First-principles data

Within r2SCAN+rVV10, Bi₃InTe₆ (No. 160) is found to have a net magnetization of 0.00 μ_B/atom. AlNaS₄Si (No. 23) was studied in HSEsol, where its mean atomic volume equals 22.6 Å^3/atom. In the lab, Ag2O4W (phase not stated) shows a formation enthalpy of -221.2 kcal/mol (298 K). Within r²SCAN, γ-Ag₂O₄W (No. 227) is found to have an enthalpy of formation of -1.39 eV atom⁻¹. Within r2SCAN+U, Cr₂F₆K (No. 43) is found to have an enthalpy of formation of -2.94 eV atom⁻¹. KTl2O2F3 (R-3m) was studied in r2SCAN+rVV10, where its crystallographic density D_x equals 6.36 g/cm^3, its E_hull (compound itself excluded from the hull) equals 159 meV per atom and its cohesive energy (E_coh) equals 3.45 eV atom⁻¹. Within GGA-PBE, B₃LaO₆ (No. 173) (no spin) is found to have a G of 58 GPa and a tensile modulus of 151 GPa. Within PBEsol+DMFT at 600 K with J = 0.44 eV and a fixed double counting, CoS2 (Pa-3) (j: 0.44, double counting: fixed, kelvin: 600) is found to have a smaller of the magnetic-ion shares of the valence and conduction band edge states in DMFT, taken as 0 when no gap exists or a wide band sets it of 0.0 %. Within r²SCAN, BeO₃Si (No. 15) is found to have a mean atomic volume of 9.9 Å^3/atom.